orthorhombic TaGeB in Cmcm
functional: PBE
E_form: -0.35 eV atom⁻¹

orthorhombic VMnSi in Pnma
functional: r2SCAN
E_form: -0.45 eV atom⁻¹